First-principles data

Q: What does HSE06 give for the point defect Ge_As in LiSnAs (R-3m) (Ge doping level: 25%)?
A: The theoretical E_gap (HOMO-LUMO) is 0.000 eV.

Q: What does SevenNet-l3i5 (machine-learned potential) give for the point defect Ga_Pt in Pt3In2 (P6_3/mmc) (1-in-24 replacement)?
A: The ΔE_sub is 0.19 eV.

Q: What does r2SCAN give for YLuCl6 (Fm-3m) (remark: doubtful)?
A: The orientationally averaged effective hole mass (harmonic average) is 1.846 m_e.

Task: estimate the MN15-L result for Sr2ScAgTe4 (P2/m).
Answer: orientationally averaged effective hole mass (harmonic average) 0.416 m_e